Computed values

When a Sb₂TeSe₂(112̄0) slab (R3m) is calculated with r2SCAN, the surface energy is 0.31 J/m2.
We ran r2SCAN on the (210) surface of cubic SrHfO3 (Pm-3m) and found that its surface energy is 1.50 J/m2.
We ran PBEsol on a TiNbRu₂(3 3 1) slab (Fm3̄m) and found that its surface energy is 2.54 J/m2.
We ran r2SCAN on a LiGe(0 0 1) slab (P2/m) and found that its surface energy is 0.49 J/m2.
We ran r²SCAN+rVV10 on an AgHgInS₃(1 1 0) slab (C222₁) and found that its surface energy is 0.38 J/m2.
When the (101) surface of Ge5AsTe4 (I4/mmm) is calculated with r²SCAN+rVV10, the surface energy is 0.37 J/m2.
When an YBeSi(101̄4) slab (P6₃/mmc) is calculated with PBEsol, the surface energy is 1.63 J/m2.
When the (10-12) surface of Mn3Ni2Zn (P-3m1) is calculated with r2SCAN, the surface energy is 1.78 J/m2.
We ran r²SCAN+rVV10 on the (01-18) surface of B2AsP (R3m) and found that its surface energy is 1.99 J/m2.
We ran r²SCAN+rVV10 on a zinc tin arsenide(1 0 0) slab (P4̄2c) and found that its surface energy is 0.91 J/m2.
When the (201) surface of TiNb2 (P21/m) is calculated with r²SCAN+rVV10, the surface energy is 2.37 J/m2.
We ran r²SCAN+rVV10 on a CsAgSe(213̄0) slab (P6₃/mmc) and found that its surface energy is 0.42 J/m2.
When a CsSbTe(0 0 1) slab (P2₁/m) is calculated with PBEsol, the surface energy is 0.07 J/m2.
We ran r2SCAN on the (110) surface of CuAlO2 (Pna21) (remark: may be polar) and found that its surface energy is 1.11 J/m2.
We ran r2SCAN on a K₄MgBi₂(0001) slab (R3̄m) and found that its surface energy is 0.14 J/m2.
We ran r2SCAN on the (211) surface of WReB (Ima2) and found that its surface energy is 3.38 J/m2.
When the (001) surface of La3Ac4Te8 (I4/mmm) is calculated with r²SCAN+rVV10, the surface energy is 0.56 J/m2.
Experiment gives TiC (Fm-3m) a mean surface energy of 1.19 J/m² (polycrystal). We ran r2SCAN on a titanium carbide(202̄1) slab (P6₃/mmc) and found that its surface energy is 2.37 J/m2.
We ran r2SCAN on a Cs₄Dy₃BiSe₂S₆(011̄8) slab (R3̄m) and found that its surface energy is 0.66 J/m2.
We ran r²SCAN+rVV10 on the (010) surface of InGe2As (Pmn21) and found that its surface energy is 0.71 J/m2.
We ran r2SCAN on the (100) surface of LuHO (P21/c) and found that its surface energy is 0.89 J/m2.
When the (10-10) surface of 4H-BaRuO3 (P63/mmc) is calculated with r2SCAN, the surface energy is 0.97 J/m2.
We ran r2SCAN on a lithium strontium phosphate(112̄0) slab (P6₃) and found that its surface energy is 0.96 J/m2.
When a CsTaI₆(2 0 1) slab (C2/c) is calculated with r²SCAN+rVV10, the surface energy is 0.22 J/m2.